| compound | symmetry | method | electronic DOS in a window of about ±0.2 eV centered on the Fermi energy [states/eV per atom] |
|---|---|---|---|
| orthorhombic CuAl4 | No. 71 | DFT-PBEsol | 0.402 |